First-principles data

the aqueous cleavage of the Si-Ge bond of SiF3-Ge(GeH3)3 (a cluster model of SiGe) by F⁻, 3 further explicit waters, etchant at 1 mol/L, associative path; ωB97M-V/SMD//B3LYP-D4 (remark: this method missed its lab check); electronic energy of the fourth intermediate relative to the separated reactants (with the bond broken and a new group on the center) -82.2 kJ/mol; ΔE$_{TS5}$ for H transfer vs. separated reactants -72.3 kJ mol⁻¹; E$_{el}$(product complex) − E$_{el}$(separated reactants) -177.6 kJ mol⁻¹
Si(NH$_2$)$_3$-NH$_2$ + H$_3$O⁺ acid hydrolysis reaction in water (Si–N cleavage, silicon nitride cluster model), with 4 extra explicit water molecules and 1 M etchant, via an associative route; ωB97M-V/SMD//B3LYP-D4 (remark: this method missed its lab check); ΔE$_{el}$ for separated reactants → Int4 (adduct) -177.1 kJ mol⁻¹; electronic energy change from the isolated reactants to the fourth TS (cleavage of the silicon–nitrogen bond) -114.9 kJ mol⁻¹; E$_{el}$(product complex) − E$_{el}$(separated reactants) -214.2 kJ mol⁻¹